## Hf4Si4Te3S (I4mm)
DFT-LDA results
remark: doubtful: it includes the strain energy of another functional's geometry
mixing energy relative to HfSiS and HfSiTe in the P4/nmm structure: 38.68 meV/atom

## Hf2Si2TeS (P4mm)
DFT (PBEsol) results
mixing energy relative to HfSiS and HfSiTe in the P4/nmm structure: 35.02 meV/atom